Simulation summary

With r2SCAN, we obtain for an O atom (bonded to 3 In and 1 Ga; 3.83 Å from the defect) at an O vacancy (charge +2; the missing O was bonded to 3 In; nearest metals In at 2.3 Å, In at 2.6 Å, Ga at 2.9 Å, In at 3.3 Å and Ga at 3.4 Å) in amorphous In-Ga-O with In:Ga = 2:1 (remark: such values missed their lab check; a learned potential made the glass; the sign means little, as η is near 1) a ¹⁷O quadrupole coupling C_Q (eQV_zz/h) of -2.24 MHz and an electric field gradient asymmetry parameter of 0.95.
Calculations on an O atom (bonded to 1 In, 1 Ga and 1 Zn at 1.84 to 2.08 Å) in amorphous In-Ga-Zn-O (In:Ga:Zn = 2:1:3) (defect-free quenched configuration #5) with r2SCAN (remark: such values missed their lab check; a learned potential made the glass) yield a ¹⁷O quadrupole coupling C_Q (eQV_zz/h) of 4.86 MHz and an electric field gradient asymmetry parameter of 0.38.
With HSE06 on r²SCAN geometries, we obtain for an O atom (bonded to 4 In; 2.73 Å from the defect) at an O vacancy holding one H (charge +1; as H on metal; the missing O was bonded to 3 In and 1 Zn; nearest metals In at 2.1 Å, In at 2.2 Å, In at 2.6 Å, Zn at 3.3 Å and In at 3.4 Å) in amorphous In-Zn-O with In:Zn = 5:1 (remark: such values missed their lab check; a learned potential made the glass) a ¹⁷O quadrupole coupling C_Q (eQV_zz/h) of 1.87 MHz.
Calculations on an O atom (bonded to 1 Ga and 3 Zn at 1.90 to 2.03 Å) in amorphous Ga-Zn oxide (Ga:Zn = 1:5) (defect-free, quenched sample 6) with HSE06 on r²SCAN geometries (remark: such values missed their lab check; a learned potential made the glass) yield a ¹⁷O quadrupole coupling C_Q (eQV_zz/h) of 1.85 MHz.
Calculations on an O atom (bonded to 1 In and 3 Zn; to 4 Zn without the defect; 2.81 Å from the defect) at an O vacancy holding one H (charge +1; as H on metal; the missing O was bonded to 2 In and 2 Zn; nearest metals Zn at 1.9 Å, In at 2.0 Å, Zn at 2.3 Å, In at 2.4 Å and Zn at 3.3 Å) in amorphous In-Zn-O with In:Zn = 1:2 with LAK on r²SCAN geometries (remark: such values missed their lab check; a learned potential made the glass) yield a ¹⁷O quadrupole coupling C_Q (eQV_zz/h) of -2.34 MHz.
With HSE06 on r²SCAN geometries, we obtain for an O atom (bonded to 4 In at 2.10 to 2.19 Å) in amorphous In-Zn-O with In:Zn = 2:1 (defect-free quenched configuration #7) (remark: such values missed their lab check; a learned potential made the glass) a ¹⁷O quadrupole coupling C_Q (eQV_zz/h) of 1.74 MHz.
With HSE06 on r²SCAN geometries, we obtain for an O atom (bonded to 2 In and 2 Zn; 3.89 Å from the defect) at an O vacancy (charge +2; the missing O was bonded to 2 Ga and 2 Zn; nearest metals Ga at 1.7 Å, Zn at 2.1 Å, Ga at 2.5 Å, Zn at 2.7 Å and Ga at 3.1 Å) in low-density a-InGaZnO4 (ρ = 4.75 g/cm³) (remark: such values missed their lab check; a learned potential made the glass; includes a lasting rearrangement of the glass) a ¹⁷O quadrupole coupling C_Q (eQV_zz/h) of -2.69 MHz.
With HSE06 on r²SCAN geometries, we obtain for an O atom (bonded to 3 In and 1 Ga at 2.04 to 2.27 Å) in amorphous In-Ga-O with In:Ga = 3:1 (defect-free quenched configuration #5) (remark: such values missed their lab check; a learned potential made the glass; the sign means little, as η is near 1) a ¹⁷O quadrupole coupling C_Q (eQV_zz/h) of -2.19 MHz.